oxygen vacancy near the a-Al2O3/a-In3GaZn2O8 interface, layer: amorphous Al2O3, distance from interface 2: 5.2 Å, bonded atoms: 3 Al by HSE (remark: one site in one model; one charge is only metastable; the glass itself may hold the carrier; this method missed its lab check; includes rebonding) → vertical charge transition level above the VBM of amorphous In3GaZn2O8 (charge 0 → +1) 0.83 eV, relaxation energy after the vertical transition from charge 0 to +1 1.98 eV, mass-weighted distortion ΔQ (+1/0) 9.7 amu^½ Å
oxygen vacancy near the a-HfO2/a-In3GaZn2O8 interface, layer: amorphous In3GaZn2O8, distance from interface 2: 0.7 Å, bonded atoms: 1 Hf + 3 In by HSE (remark: one site in one model; one charge is only metastable; the glass itself may hold the carrier; not converged with the cell's size; a lower structure may be missing; this method missed its lab check; includes rebonding) → vertical charge transition level above the VBM of amorphous In3GaZn2O8 (charge +1 → +2) 1.01 eV, relaxation energy after the vertical transition from charge +1 to +2 1.96 eV, mass-weighted distortion ΔQ (+2/+1) 10.5 amu^½ Å